First-principles data

Crystal & Symmetry & Functional & Result \\
\hline
CuCoAl & P-62m, hexagonal & SevenNet-l3i5 (machine-learned potential) & formation energy from the elements -0.14 eV per atom \\
Ta3W2CN4 & P3m1, trigonal & rVV10 & volume per atom 11.0 Å³ per atom \\